Within DFT-PBE, a neutral aluminum-on-zirconium antisite defect (Al_{Zr}) in 211 MAX phase Zr2AlC (32-atom host supercell) is found to have a N(E) within ~0.4 eV of E_F of 0.407 states/eV per atom. SnGe5 in C2/m was studied in DFT (LDA), where its N(E) within ~0.4 eV of E_F equals 0.070 states/eV per atom. Within DFT-r2SCAN, a neutral copper-on-aluminum antisite defect (Cu_{Al}) (next to 6 Al and 6 Cu) in Al2Cu in C2/m (36-atom host supercell) (remark: doubtful) is found to have a N(E) within ~0.4 eV of E_F of 0.323 states/eV per atom. Within rev-vdW-DF2, Hf substituting for Ta (site 3 of 3) in Ta6NbC7 in Immm (8.33% Hf) is found to have a N(E) within ~0.4 eV of E_F of 0.316 states/eV per atom. Within rev-vdW-DF2, Si3GeCSn in Cm (remark: doubtful) is found to have a N(E) within ~0.4 eV of E_F of 0.144 states/eV per atom. SnGe3 in Fmm2 was studied in DFT-r2SCAN, where its N(E) within ~0.4 eV of E_F equals 0.062 states/eV per atom. Within DFT-PBEsol, a neutral carbon-on-silicon antisite defect (C_{Si}) (site 9 of 9) in ordered Ge0.5Si4.5C2 in Cm (42-atom host supercell) is found to have a N(E) within ~0.4 eV of E_F of 0.160 states/eV per atom. Within r²SCAN+D3(BJ), LiRuIn2 in Fm-3m is found to have a N(E) within ~0.4 eV of E_F of 0.443 states/eV per atom.